Simulation summary

* Rh3Cu in C2/m: HSE06 DOS within ~0.4 eV of E_F 0.869 states/eV per atom